DFT results

Task: estimate the r2SCAN+U result for Y4Ni3MnO12 (P-1, no. 2).
Answer: elastic stiffness C24 -1.5 GPa, elastic stiffness C25 -5.7 GPa, elastic stiffness C26 0.0 GPa, elastic stiffness C34 -0.9 GPa, elastic stiffness C35 9.8 GPa and elastic stiffness C36 0.0 GPa

Q: What does DFT-HSE06 give for C26H24Br2CuN4O8 (P-1)?
A: The magnitude of the largest Cu magnetic moment within atomic spheres is 0.74 Bohr magnetons.

Q: What does DFT-r2SCAN give for Ca3Zn8In (R3m, no. 160)?
A: The elastic stiffness C11 is 94.0 GPa, the elastic stiffness C12 is 39.6 GPa, the elastic stiffness C13 is 32.3 GPa, the elastic stiffness C33 is 104 GPa, the elastic stiffness C44 is 11.1 GPa and the elastic stiffness C14 is -6.3 GPa.

Task: estimate the r2SCAN with spin–orbit coupling result for Ba2AuScO4 (P4/mmm, no. 123).
Answer: spin splitting ΔEVB 0.00 meV, valence-band spin-splitting constant 0.00 eV Å, SOC-induced conduction-band spin splitting 0.00 meV and k-linear conduction-band spin-splitting coefficient 0.00 eV Å

Task: estimate the DFT-r2SCAN result for Ir2VSi (P4/mmm, no. 123).
Answer: average net Bader charge per Ir atom -1.37 e, average net Bader charge per V atom 1.18 e and average net Bader charge per Si atom 1.56 e

Q: What does r2SCAN+U+rVV10 give for Mn3PdO8 (R-3m, no. 166)?
A: The average QTAIM atomic volume of Mn is 6.9 Å^3, the average QTAIM atomic volume of Pd is 10.9 Å^3 and the average QTAIM atomic volume of O is 12.1 Å^3.

Task: estimate the r2SCAN+rVV10 result for RbAlThS4 (P21/m, no. 11).
Answer: Al–S nearest-neighbor distance 2.20 Å, Th–S nearest-neighbor distance 2.79 Å and Rb–S nearest-neighbor distance 3.25 Å

Task: estimate the DFT-r2SCAN result for Mg5Rh4Ir (P4/mmm, no. 123).
Answer: average QTAIM atomic volume of Mg 5.0 Å^3, average QTAIM atomic volume of Rh 24.2 Å^3 and average QTAIM atomic volume of Ir 25.6 Å^3

Q: What does r2SCAN+U give for Ca2ZrWO6 (P21/c)?
A: The largest local spin moment inside an integration sphere is 0.91 Bohr magnetons and the ΔE (lowest non-altermagnetic order minus lowest altermagnetic order) is -7.8 meV per magnetic atom.

Q: What does r2SCAN shifted to the HSE06 gap with spin–orbit coupling give for RbCa2NpO6 (R3, no. 146)?
A: The refractive index extrapolated to infinite wavelength is 1.92, the ε_inf is 3.68, the index of refraction at 589 nm is 1.98, the optical birefringence (λ → ∞) is 0.023, the birefringence at a wavelength of 589 nm is 0.027 and the Abbe value is 18.

Q: What does r2SCAN+rVV10 give for C20H22MnN12O4 (P-1, no. 2)?
A: The effective electron mass at 14° to the [1−11] direction is 1.6 m_0, the effective electron mass at 5° to the [10−1] direction is 3.9 m_0 and the electron effective mass at 19° from the b axis is 6.2 m_0.

Task: estimate the DFT-r2SCAN result for HfZr5P6 (C2/m, no. 12).
Answer: average net Bader charge per Hf atom 1.83 e, average net Bader charge per Zr atom 1.74 e and average net Bader charge per P atom -1.76 e